crystal; system; theory; remark; shortest bond from adsorbate Cl to surface Pt [Å]; shortest bond from adsorbate B to surface O [Å]; largest change in B-Cl bond length on adsorption [Å]
BCl3 adsorbed on Pt(111), with a quarter layer of O in fcc hollows (2×2); coverage 0.94 per nm², intact; r2SCAN+rVV10; "partly dissociated, with a bond stretched by over 18%; a bond of the surface opens"; 2.35; 1.33; 0.335